DFT results

Nb4AgSnC2(11-20) surface (P-6m2), 6.3 Å thick / HSE06 hybrid DFT (remark: doubtful: it includes the strain energy of another functional's geometry) / surface formation energy: 2.20 J m-2
Mg2ScCu(100) surface (I4/mmm), 11.1 Å thick / r2SCAN meta-GGA / mean nearest-neighbour distance: 2.764 Å / slab thickness between the outermost nuclei: 9.042 Å / smallest interatomic separation: 2.587 Å
K2Pb2O3 (I2_13), Bi_Pb, 1 in every 8 substituted / RS-DDH / calculated largest gap near E_F: 1.610 eV / calculated ε(lowest unoccupied) − ε(highest occupied): 0.000 eV / maximum site-projected spin moment: 0.059 μB
Ta2O5 (tantala) (Pmmn), vanadium dopant on a tantalum site, V doping level: 25% / vdW-DF3-opt2 / calculated largest gap near E_F: 1.654 eV / calculated ε(lowest unoccupied) − ε(highest occupied): 1.654 eV; vs experiment: undoped Ta2O5 (phase not stated): band gap 4.0 eV
Ba2IrGa (R3m) / BLYP / DOS near E_F (about ±0.4 eV): 0.840 states/eV per atom
rutile magnesium fluoride(001) surface, 13.8 Å thick / r2SCAN meta-GGA / electron affinity (EA): 1.23 eV
TlCuF3(100) surface (I4/mcm), 8.9 Å thick / DFT (PBEsol) / vacuum work function: 6.30 eV
GeSi8C3 (Pmm2), neutral Si_C (next to 1 C), 24-atom supercell / GFN1-xTB (tight binding) / DOS near E_F (about ±0.4 eV): 0.166 states/eV per atom
HfZrTa2Se8 (Cm), I_Se (site 6 of 8), 1 in every 16 substituted / mBEEF / DOS near E_F (about ±0.4 eV): 0.375 states/eV per atom
Sc4Pt2PdAg (R-3m), neutral V_Sc (8-fold site), 32-atom supercell / r2SCAN meta-GGA / average outward displacement of the defect's nearest neighbors: -0.271 Å / maximum displacement of a host atom from its unrelaxed position: 1.005 Å
Y2CuTe (P21/m), Cd substituting for Cu, 1 in 8 / HSE06 hybrid DFT (remark: doubtful: it includes the strain energy of another functional's geometry) / substitution energy E_sub: -0.16 eV
Sc4In2O (I4/mmm) / SevenNet-0 (machine-learned potential) (remark: doubtful: it relaxed to a cell whose proportions differ from the given one's by over 8%) / V/N: 21.3 Å^3/atom